Compound & Space group & Case & Theory & Remark & Result \\
\hline
hexagonal YHBr2 & P6_3/mmc & under biaxial strain of +2.4% in the (0001) plane, other dimensions fixed & rVV10 & - & theoretical minimum direct energy gap 3.304 eV \\
MgCd2Ir2Ag & I4mm & - & LDA & - & theoretical energy band gap 0.00 eV \\
rhombohedral SrAg4Sb2 & R-3m & - & rev-vdW-DF2 & - & formation energy -0.31 eV/atom \\
tetragonal MgHgSi2P4 & I-4 & - & HSE06 & - & theoretical minimum direct energy gap 2.229 eV \\
BaBe2P2 & P-3m1 & - & PET-OMat-S (machine-learned potential) & - & formation energy -0.59 eV/atom \\
orthorhombic InGa2N2As & Imm2 & +0.75% (001) biaxial strain & r²SCAN & - & atomic volume 16.0 Å^3/atom \\
cubic YSeCl & F-43m & lattice parameters set to LaSeCl values & PBEsol & - & 50th-percentile optical transition energy 4.957 eV \\
tetragonal TaV3Rh4 & I4/mmm & - & PET-OMat-S (machine-learned potential) & - & polycrystalline shear modulus in the Voigt-Reuss-Hill approximation 90.32 GPa; E_Hill 237.4 GPa; Γ-point frequency of the computational cell's topmost phonon branch 250.0 cm-1; mixing energy relative to VRh and TaRh in the P4/mmm structure 14.12 meV/atom; VRH Poisson's ratio 0.314; polycrystalline longitudinal sound velocity 5.556 km s⁻¹ \\
AgRb2VO4 & I-42m & at 2.5 GPa & PBEsol & - & theoretical energy band gap 2.26 eV \\
tetragonal LaHfIr2 & P4/mmm & - & r²SCAN & - & atomic volume 19.9 Å^3/atom \\
rhombohedral GaAl4As3N2 & R3m & - & PET-OMAD-S (machine-learned potential) & - & wavenumber of the lowest-lying optical phonon at the Brillouin zone centre (negative if imaginary) 50.62 cm-1 \\
CuAgCdSnSTe3 & P1 & - & r²SCAN & - & formation energy -0.32 eV/atom \\
trigonal Ni2Ga2Al & P-3m1 & under biaxial strain of +1% in the (0001) plane, other dimensions fixed & HSE06 & - & mean density of states in a window of roughly ±0.2 eV centred on EF 0.219 states/eV per atom; strain-induced change in total energy 2.823 meV/atom; avg. in-plane stress (+ = tension) 3.143 GPa \\
rhombohedral In3Al2N2As3 & R3m & - & MACE-MPA-0 (machine-learned potential) & - & formation energy -0.16 eV/atom \\
orthorhombic Co4Ni & Immm & - & LDA & doubtful: it includes the strain energy of another functional's geometry & formation energy 0.05 eV/atom \\
Mn2InP2 & Cmmm & - & PBEsol & not the ground state & formation energy -0.10 eV/atom \\
tetragonal MgNb2Rh3 & P4/mmm & - & r²SCAN & - & mean density of states in a window of roughly ±0.2 eV centred on EF 0.866 states/eV per atom; direction-averaged Drude plasma frequency 5.599 eV; basal-plane Drude plasma energy ħω_p 5.907 eV; ħω_p,c 4.927 eV; bulk resistivity × MFP, directional mean 8.290 10⁻¹⁶ Ω m²; in-plane ρλ product 7.378 10⁻¹⁶ Ω m² \\
rhombohedral Sr2IrGe & R3m & - & PBEsol & - & formation energy -0.47 eV/atom \\
Sc2Zr2FeRuCo2 & I4mm & - & r²SCAN & - & lattice parameter along the a axis 4.492 Å; unit-cell parameter c 12.55 Å; density 7.174 g/cm³; mean NN distance 2.724 Å; shortest center-to-vertex distance in the Sc coordination polyhedron 2.748 Å; maximum first-shell Sc–neighbour separation r_max 3.176 Å \\
Hf4O2AsTe & P-6m2 & - & PBEsol & - & mean density of states in a window of roughly ±0.2 eV centred on EF 0.545 states/eV per atom; polycrystalline shear modulus in the Voigt-Reuss-Hill approximation 43.51 GPa; E_Hill 118.9 GPa; c11 193.0 GPa; c12 116.3 GPa; c13 116.9 GPa \\
tetragonal TaPt6Al & P4/mmm & - & HSE06 & - & theoretical energy band gap 0.00 eV \\
monoclinic BeCd3Te4 & Cm & - & PET-OMAD-S (machine-learned potential) & - & formation energy -0.34 eV/atom \\
tetragonal SnSi5 & I-4m2 & - & PET-OMAD-S (machine-learned potential) & - & atomic volume 22.1 Å^3/atom \\
rhombohedral In2SnS & R-3m & - & HSE06 & - & mean density of states in a window of roughly ±0.2 eV centred on EF 0.380 states/eV per atom; average Fermi velocity 9.632 10⁵ m/s; c11 53.36 GPa; c12 52.75 GPa; c13 40.70 GPa; c33 57.96 GPa \\